Compound & System & Functional & Remark & Result \\
\hline
amorphous Ga-Zn oxide (Ga:Zn = 2:1) & Ga atom (bonded to 4 O; 3.14 Å from the defect) at an O vacancy (charge +2; the missing O was bonded to 3 Ga; nearest metals Ga at 2.0 Å, Ga at 2.2 Å, Ga at 2.4 Å, Zn at 3.1 Å and Ga at 3.1 Å) & HSE06 on r2SCAN geometries & such values missed their lab check; a learned potential made the glass & ⁷¹Ga quadrupolar coupling constant C_Q 17.8 MHz \\
NH3 adsorbed on Cu(100), with half a layer of Cl in fourfold hollows (c(2×2)) & non-dissociative adsorption, θ = 0.99 nm⁻² & vdW-DF2 & not checked against measurements & adsorption energy E_ads (negative = exothermic) -0.19 eV \\